Calculated properties

Q: What does rVV10 give for trigonal MoZrW₂S₈ (P3m1, no. 156)?
A: The shear modulus (Hill average) is 28.07 GPa, the Young's modulus (Hill average) is 71.85 GPa, the elastic constant C11 is 181.5 GPa, the elastic constant C12 is 62.63 GPa, the elastic constant C13 is 11.42 GPa and the elastic constant C33 is 55.98 GPa.

Task: estimate the PET-OMat-S (machine-learned potential) result for Y2RuCoZn (Imm2).
Answer: shear modulus (Hill average) 29.17 GPa, Young's modulus (Hill average) 79.02 GPa, Poisson's ratio (Hill average) 0.354, longitudinal speed of sound in a polycrystal 4.315 km/s, transverse speed of sound in a polycrystal 2.050 km/s and elastic Debye temperature 256.0 K

Task: estimate the DFT-PBEsol result for orthorhombic PInO₃ (Cmc2₁, no. 36).
Answer: shear modulus (Hill average) 43.36 GPa, Young's modulus (Hill average) 108.6 GPa, highest zone-centre vibration of the computed cell 1039 cm⁻¹, Poisson's ratio (Hill average) 0.252, longitudinal speed of sound in a polycrystal 5.226 km/s and transverse speed of sound in a polycrystal 3.010 km/s

Task: estimate the PET-MAD-S 1.6 (machine-learned potential) result for K2Na2MgZn3P4 (Fmm2).
Answer: shear modulus (Hill average) 21.77 GPa, Young's modulus (Hill average) 52.60 GPa, highest zone-centre vibration of the computed cell 346.7 cm⁻¹, energy of mixing from KNaMg2P2 and KNaZn2P2 in the P4mm structure -2.61 meV/atom, Poisson's ratio (Hill average) 0.208 and longitudinal speed of sound in a polycrystal 4.431 km/s

Task: estimate the PET-MAD-S 1.6 (machine-learned potential) result for cubic Cu₃PTe₄ (P4̄3m, no. 215).
Answer: shear modulus (Hill average) 19.58 GPa, Young's modulus (Hill average) 52.52 GPa, elastic constant C11 72.34 GPa, elastic constant C12 46.53 GPa, elastic constant C44 25.88 GPa and Poisson's ratio (Hill average) 0.341

Task: estimate the DFT-PBEsol result for AlB3P3As (Pm).
Answer: shear modulus (Hill average) 96.21 GPa, Young's modulus (Hill average) 231.0 GPa, Poisson's ratio (Hill average) 0.201, Vickers hardness (empirical estimate) 14.53 GPa, longitudinal speed of sound in a polycrystal 8.771 km/s and transverse speed of sound in a polycrystal 5.368 km/s

Task: estimate the DFT-PBEsol result for monoclinic ordered CsK₀.₅Rb₀.₅PtC₂ (Cm, no. 8).
Answer: shear modulus (Hill average) 16.30 GPa, Young's modulus (Hill average) 42.92 GPa, energy of mixing from CsRbPtC2 and CsKPtC2 in the P3m1 structure -0.116 meV/atom, Poisson's ratio (Hill average) 0.317, longitudinal speed of sound in a polycrystal 3.425 km/s and transverse speed of sound in a polycrystal 1.773 km/s

Q: What does PET-OMAD-S (machine-learned potential) give for tetragonal WNbGe₂Si₂ (P4mm, no. 99)?
A: The shear modulus (Hill average) is 126.0 GPa, the Young's modulus (Hill average) is 303.9 GPa, the elastic constant C11 is 291.2 GPa, the elastic constant C12 is 123.4 GPa, the elastic constant C13 is 90.12 GPa and the elastic constant C33 is 362.1 GPa.

Q: What does DFT-PBEsol give for rhombohedral HfLu₂MgO₆ (R3̄, no. 148)?
A: The shear modulus (Hill average) is 70.08 GPa, the Young's modulus (Hill average) is 174.5 GPa, the elastic constant C11 is 325.5 GPa, the elastic constant C12 is 118.3 GPa, the elastic constant C13 is 39.61 GPa and the elastic constant C33 is 125.6 GPa.

Task: estimate the PET-MAD-S 1.6 (machine-learned potential) result for monoclinic La₄Te₂Se₂H₃F (Cm, no. 8).
Answer: shear modulus (Hill average) 37.83 GPa, Young's modulus (Hill average) 95.62 GPa, highest zone-centre vibration of the computed cell 900.1 cm⁻¹, energy of mixing from La2TeSeH2 and La2TeSeF2 in the P-6m2 structure 2.926 meV/atom, Poisson's ratio (Hill average) 0.264 and longitudinal speed of sound in a polycrystal 4.354 km/s

Q: What does PET-OMat-S (machine-learned potential) give for orthorhombic AlAgRuMo₅ (Pmm2, no. 25)?
A: The shear modulus (Hill average) is 70.81 GPa, the Young's modulus (Hill average) is 190.9 GPa, the Poisson's ratio (Hill average) is 0.348, the longitudinal speed of sound in a polycrystal is 5.623 km/s, the transverse speed of sound in a polycrystal is 2.714 km/s and the elastic Debye temperature is 364.6 K.

Q: What does SevenNet-l3i5 (machine-learned potential) give for monoclinic Al₂AuPdTa₂ (C2/m, no. 12)?
A: The shear modulus (Hill average) is 62.94 GPa, the Young's modulus (Hill average) is 169.1 GPa, the Poisson's ratio (Hill average) is 0.344, the longitudinal speed of sound in a polycrystal is 4.663 km/s, the transverse speed of sound in a polycrystal is 2.277 km/s and the elastic Debye temperature is 299.7 K.

Task: estimate the PET-MAD-S 1.6 (machine-learned potential) result for tetragonal MgNa₂SbH (P4/mmm, no. 123).
Answer: shear modulus (Hill average) 28.27 GPa, Young's modulus (Hill average) 65.84 GPa, elastic constant C11 91.75 GPa, elastic constant C12 -6.61 GPa, elastic constant C13 19.80 GPa and elastic constant C33 47.86 GPa

Q: What does PET-MAD-S 1.6 (machine-learned potential) give for orthorhombic Zn₄CuLiLa₂ (Amm2, no. 38)?
A: The shear modulus (Hill average) is 20.25 GPa, the Young's modulus (Hill average) is 54.14 GPa, the Poisson's ratio (Hill average) is 0.337, the longitudinal speed of sound in a polycrystal is 3.549 km/s, the transverse speed of sound in a polycrystal is 1.761 km/s and the elastic Debye temperature is 219.1 K.

Task: estimate the PET-OMat-S (machine-learned potential) result for LaLuCo2Si2 (Imma) (remark: doubtful: it relaxed to a cell whose proportions differ from the given one's by over 8%).
Answer: shear modulus (Hill average) 44.35 GPa, Young's modulus (Hill average) 110.2 GPa, highest zone-centre vibration of the computed cell 360.1 cm⁻¹, energy of mixing from LaCoSi and LuCoSi in the P4/nmm structure 30.63 meV/atom, Poisson's ratio (Hill average) 0.242 and longitudinal speed of sound in a polycrystal 4.187 km/s

Task: estimate the MACE-MPA-0 (machine-learned potential) result for BaYZn4 (Immm) (remark: doubtful: it relaxed to a cell whose proportions differ from the given one's by over 8%).
Answer: shear modulus (Hill average) 17.12 GPa, Young's modulus (Hill average) 44.77 GPa, Poisson's ratio (Hill average) 0.308, longitudinal speed of sound in a polycrystal 3.327 km/s, transverse speed of sound in a polycrystal 1.754 km/s and elastic Debye temperature 201.7 K